DFT (r2SCAN) predicts that monoclinic Nb2PdS5 [C2/m] has a ρ × λ (worst axis) of 340 ×10⁻¹⁶ Ω m².

DFT (r2SCAN) gives orthorhombic CoNi2Be3 [Cmmm] a ρ × λ (worst axis) of 14.5 ×10⁻¹⁶ Ω m².